DFT results

[r2SCAN] Hg₂(CN₂)Cl₂ (P2₁/c): electron effective mass at 3° from the a axis = 0.44 m0, me* along b = 0.84 m0, electron effective mass at 3° from c* = 0.86 m0